With PBEsol, we obtain for a ScHf(10-10) slab (space group P-6m2) a surface energy σ of 1.6 J/m^2.
Calculations on a pyrite-type RuSe2(201) slab with r2SCAN+rVV10 yield a surface energy σ of 1.6 J/m^2.
Calculations on a Nb3W(210) slab (space group Fm-3m) with r2SCAN+rVV10 yield a surface energy σ of 3.1 J/m^2.
Calculations on a WC-type ZrSe(20-21) slab with r²SCAN yield a surface energy σ of 1.5 J/m^2.